DFT results

HSE06 gives a Si vacancy near the interface of SiO2 on the (11-20) face of 4H-SiC (distance to interface 1: 3.8 Å, within 4H-SiC, site coordination: 4 C) (remark: one site in one model; the defect moves or rebonds away from this site; this method missed its lab check) a U_eff (q = +1) of 0.88 eV, a U_eff (q = 0) of 0.15 eV and a U_eff (q = -1) of 0.23 eV.
HSE06 predicts that Ga-vacancy defect near the interface of a pseudomorphically strained Al0.5Ga0.5N epilayer on GaN(0001) (1.6 Å deep in GaN from interface 2, the N-polar (000-1) face of GaN in contact with Al0.5Ga0.5N, 4-fold N coordinated) (remark: one site in one model; the defect moves or rebonds away from this site; not converged with the cell's size; this method missed its lab check) has a U_eff (q = +3) of 0.99 eV.
TASK gives interstitial O near the interface of amorphous Al2O3 on amorphous InGaZn4O7 (0.1 Å into the amorphous Al2O3 from interface 1, bonded to 2 O at charge +2, bonded to 2 Al + 3 Zn at charge -2) (remark: one site in one model; includes a wider rearrangement of the stack; the defect moves or rebonds away from this site; not converged with the cell's size; the same calculation in HSE06 missed its lab check) a U_eff (q = -1) of 0.68 eV.
HSE06 gives the H interstitial at the SiO2/Si0.75Ge0.25(001) interface (Si0.75Ge0.25 strained to Si) (0.9 Å inside a-SiO2 from interface 2, coordinated by 1 O (q = +1) or 1 Si (q = -1)) (remark: one site in one model; its rebonding leaves an atom further out short of a bond; a lower state of another sort isn't counted; this method missed its lab check) a U_eff (q = 0) of 0.03 eV.
r2SCAN gives In on the As site near the interface of HfO2 on In-terminated InAs(001) (1.1 Å into the InAs from interface 2, the lower cation-terminated (001) face of InAs against HfO2, at a site bonded to 4 In) (remark: one site in one model; the same calculation in HSE06 missed its lab check) a U_eff (q = -1) of 0.10 eV.
TASK predicts that a near-interfacial V_Ge center in a GeO2-on-Ge(001) stack (depth 2.1 Å in Ge (interface 1), site coordinated by 4 Ge) (remark: one site in one model; the defect moves or rebonds away from this site; includes a wider rearrangement of the stack; not converged with the cell's size; the same calculation in HSE06 missed its lab check) has a U_eff (q = -1) of 0.20 eV and a U_eff (q = -2) of 1.06 eV.
HISS gives an Al vacancy near the interface of pseudomorphic Al0.25Ga0.75N on GaN(0001) (in Al0.25Ga0.75N, 1.6 Å from interface 1 (GaN (0001), Ga face, against Al0.25Ga0.75N), 4 N first neighbours) (remark: one site in one model; the defect moves or rebonds away from this site; the same calculation in HSE06 missed its lab check) a U_eff (q = +3) of 1.13 eV.
HSE06 predicts that an In vacancy near the interface of Al2O3 on In0.5Ga0.5As(110) (2.6 Å into the In0.5Ga0.5As from interface 2, the lower (110) face of In0.5Ga0.5As against Al2O3, at a site bonded to 4 As) (remark: one site in one model; includes a wider rearrangement of the stack; the carrier is trapped on other atoms nearby; the defect moves or rebonds away from this site; not converged with the cell's size; an unsure charge correction; this method missed its lab check) has a U_eff (q = -1) of 2.40 eV.
r2SCAN gives W_Si near the SiO2/Si3N4 interface (distance to interface 2 = 1.2 Å, in a-SiO2, nearest neighbors 1 × N, 3 × O) (remark: one site in one model; includes a wider rearrangement of the stack; the same calculation in HSE06 missed its lab check) a U_eff (q = 0) of 1.52 eV.
TASK gives interstitial H near the interface of HfO2/SiO2 on Si(001) (model 2) (0.6 Å into the Si from interface 4, the lower (001) face of Si against SiO2, bonded to 1 O at charge +1, bonded to 1 Hf + 1 Si at charge -1) (remark: one site in one model; its depth differs with its charge; the same calculation in HSE06 missed its lab check) a U_eff (q = 0) of -1.70 eV.
TASK gives Zn on Si's site near the interface of amorphous SiO2 on amorphous InGaZnO4 (2.3 Å into the amorphous SiO2 from interface 1, at a site bonded to 4 O) (remark: one site in one model; includes a wider rearrangement of the stack; involves a charge at which the stack's own anions bond to each other; not converged with the cell's size; the same calculation in HSE06 missed its lab check) a U_eff (q = +1) of 0.37 eV, a U_eff (q = 0) of 0.70 eV and a U_eff (q = -1) of 0.40 eV.
r2SCAN gives interstitial hydrogen near the interface between SiO2 and Si(111) (3.4 Å inside a-SiO2 from interface 1, coordinated by 1 O (q = +1) or 1 Si (q = -1)) (remark: one site in one model; includes a wider rearrangement of the stack; its rebonding leaves an atom further out short of a bond; the H stays a proton, with its electrons on the stack's own atoms; the same calculation in HSE06 missed its lab check) a U_eff (q = 0) of -1.12 eV.
HSE06 gives one N atom replacing one O atom in amorphous In-Ga-Zn oxide (In:Ga:Zn atomic ratio 5:1:6) (parent site O, CN = 3: Ga (1.82 Å), Zn (1.85 Å), In (2.06 Å)) (remark: a learned potential made the glass; not checked against measurements, and a related check on crystals missed; a single hole may be bound too weakly; one site in one model) an effective correlation energy U_eff of -0.25 eV.
HISS predicts that an O vacancy near the interface of Al2O3/SiO2 on Si(001) (2.6 Å into the amorphous SiO2 from interface 4, the lower (001) face of Si against SiO2, at a site bonded to 2 Si) (remark: one site in one model; the defect moves or rebonds away from this site; the same calculation in HSE06 missed its lab check) has a U_eff (q = +1) of -0.89 eV.
r2SCAN predicts that a vacant N site near the interface of SiO2 on both polar faces of GaN (1.3 Å deep in GaN from interface 1, the Ga-polar (0001) face of GaN in contact with SiO2, 4-fold Ga coordinated) (remark: one site in one model; the defect moves or rebonds away from this site; includes a wider rearrangement of the stack; a lower state of another sort isn't counted; not converged with the cell's size; the same calculation in HSE06 missed its lab check) has a U_eff (q = +2) of -0.47 eV.
r2SCAN gives H_i near the interfaces of the ZrO2/SiO2/Si(001) stack (0.3 Å into amorphous SiO2 from interface 4 (lower Si(001)/SiO2 interface), bonded to 1 O at charge +1 and to 1 Si at charge -1) (remark: one site in one model; its depth differs with its charge; the same calculation in HSE06 missed its lab check) a U_eff (q = 0) of -1.19 eV.
r2SCAN predicts that an As vacancy near the interface of pseudomorphic In0.5Al0.5As on In0.5Ga0.5As(001) (0.7 Å into the In0.5Ga0.5As from interface 1, at a site bonded to 1 Al + 1 Ga + 2 In) (remark: one site in one model; the defect moves or rebonds away from this site; not converged with the cell's size; the same calculation in HSE06 missed its lab check) has a U_eff (q = -2) of -0.06 eV.
TASK gives O interstitial near the amorphous HfO2/amorphous Al2O3 interface (3.2 Å inside amorphous HfO2 from interface 2, 1×Al + 1×Hf + 1×O bonding in charge state +2, 1×Al + 2×Hf in charge state -2) (remark: one site in one model; the same calculation in HSE06 missed its lab check) a U_eff (q = 0) of 0.50 eV.
HSE06 (relaxed in HSE06) predicts that interstitial O in amorphous In-Ga-Zn-O with an In:Ga:Zn atomic ratio of 2:1:2 (where the defect of charge 0 is a peroxide species, first O coordinated to Ga at 1.88 Å and In at 2.24 Å, second to In at 2.19 and 2.24 Å) (remark: a learned potential made the glass; not checked against measurements, and a related check on crystals missed; one site in one model; includes a lasting rearrangement of the glass; a lower form of another sort isn't counted) has an effective correlation energy U_eff of -0.98 eV.